DFT (PBEsol) run on VNi2Si2 (space group I4/mmm) finished: net magnetic moment = 0.2 μB/atom
vdW-DF2 run on ZrVSe2Te2 (space group #156) finished: net magnetic moment = 0.2 μB/atom
hybrid DFT (HSE06) run on SmIrPt (space group #74), in the LaIrPt lattice finished: net magnetic moment = 1.8 μB/atom
rMS-RPBEl run on WRu3Co2 (space group #187) finished: net magnetic moment = 0.5 μB/atom
AM05 run on Ni5Ag3 (space group #65) finished: net magnetic moment = 0.3 μB/atom
LDA+U run on Cd2MnS3 (space group #186) (remark: not the ground state) finished: net magnetic moment = 0.8 μB/atom
N12 run on TiRuAl2 (space group #225) finished: net magnetic moment = 0.1 μB/atom
r²SCAN-L run on Heusler CrFe2Ga (space group Fm-3m) finished: net magnetic moment = 0.3 μB/atom; vs measured: saturation moment per atom 0.65 μB (L2_1)
r²SCAN+D3(BJ) run on ZrTiV2S8 (space group #12) finished: net magnetic moment = 0.2 μB/atom
HSE06+D3(BJ) run on CuSiO3 (space group #51), +1.5% [010] uniaxial strain (remark: not the ground state) finished: net magnetic moment = 0.2 μB/atom
DFT-LDA run on Ca2Mn2Ge2C (space group #12) finished: net magnetic moment = 0.3 μB/atom
DFT (PBEsol) run on Ru4NiAu (space group P4/mmm) (remark: doubtful) finished: net magnetic moment = 0.1 μB/atom